DFT results

At the PET-OMat-S (machine-learned potential) level, IrNi2PtTi2Zn2 [No. 115] shows a V/N of 14 Å^3/atom. According to PET-OMat-S (machine-learned potential), B4CoFe2Ni [No. 38] (-0.5% (010) biaxial strain) has a V/N of 8 Å^3/atom. According to CHGNet 0.3.0 (machine-learned potential), Nb2NiPt [No. 10] (-0.75% (001) biaxial strain) has a V/N of 16 Å^3/atom. At the DFT (r2SCAN) level, NiTa5 [No. 123] shows a V/N of 17 Å^3/atom. According to PET-OMAD-S (machine-learned potential), PSY [No. 62] has a V/N of 19 Å^3/atom. According to DFT (r2SCAN), Ge2Hf2V [No. 127] has a V/N of 17 Å^3/atom. According to rVV10, C2Cl4N3P [No. 63] has a V/N of 19 Å^3/atom. At the HSE06+D3 level, W2TiS5Te [Cm] (-1% biaxial strain in the (001) plane) shows a V/N of 20 Å^3/atom. According to DFT-PBEsol, Au2GeSe3 [No. 9] has a V/N of 24 Å^3/atom. At the PET-OMat-S+D3(BJ) (machine-learned potential) level, O7SSn4 [No. 146] shows a V/N of 12 Å^3/atom. At the DFT (r2SCAN) level, F6MgRb2Zn [No. 225] shows a V/N of 14 Å^3/atom. At the r2SCAN+D3(BJ) level, MgO4Sn3 [No. 99] (P = 1 GPa) shows a V/N of 17 Å^3/atom. At the DFT (r2SCAN) level, BiCN2F [Cmcm] shows a V/N of 13 Å^3/atom. At the TM level, MgPdPt4Sb [No. 123] shows a V/N of 17 Å^3/atom. At the DFT (r2SCAN) level, Cs2Al2Se3S [Pm] shows a V/N of 38 Å^3/atom. At the SevenNet-l3i5 (machine-learned potential) level, GaN6Sc4Y [No. 10] (uniaxial strain ε = +1.5% along [100]) shows a V/N of 12 Å^3/atom.